First-principles data

[GGA-PBE] antimony(III) telluride, two-dimensional crystal, +1.5% biaxial strain in its plane: electron affinity χ = 4.56 eV
[r2SCAN+rVV10] ReSeTe (space group P-6m2): DOS near EF (about ±0.2 eV) = 0.920 states/eV per atom
[DFT-LDA] InGaSeTe (space group R3m), -1% biaxial strain in the (0001) plane (remark: without LO-TO splitting): highest optical phonon frequency at Γ = 257 cm-1
[GGA-PBEsol] CoNi3Cu2Sn2 (space group Pm), +2.4% biaxial strain in the (010) plane, other dimensions held: total magnetic moment per atom = 0.08 μB/atom
[GGA-PBEsol] Ti3GeO8 (space group Cm), -1.5% biaxial strain in the (100) plane: energy relative to the unstrained structure = 4.573 meV/atom, mean in-plane stress σ∥ (positive = tensile) = -4.247 GPa
[PET-OMat-S (machine-learned potential)] InGa3N3As (space group P3m1): bulk modulus B0 = 107 GPa
[GGA-PBE] Zn2Ta2O7 (space group C2/m) (remark: without LO-TO splitting): highest optical phonon frequency at Γ = 909 cm-1
[optB88-vdW] Li2NbBiO6 (space group R3): calculated E_gap = 1.39 eV
[GGA-PBE] ordered InSe0.5S0.5, two-dimensional crystal: calculated Eg (direct) = 1.568 eV
[GGA-PBE] K2BiNbO6 (space group Pmm2) (remark: doubtful: it includes the strain energy of another functional's geometry): formation enthalpy = -1.72 eV per atom
[GGA-PBEsol] CaZnFe4O8 (space group R3m): DOS near EF (about ±0.4 eV) = 0.471 states/eV per atom, spin polarisation near the Fermi level = -19.18 %, largest local magnetic moment (spin contribution) = 3.413 μB
[GGA-PBE] zinc-blende gallium bismuthide: calculated E_gap = 0.00 eV